{"compound": "Hf₆FeSe₂", "space_group": "P31m, #157", "system": "neutral V_Hf defect (14-fold site), 27-atom simulation cell", "method": "r²SCAN-L", "mean density of states in a window of roughly ±0.4 eV centred on E_F [states/eV per atom]": 0.684}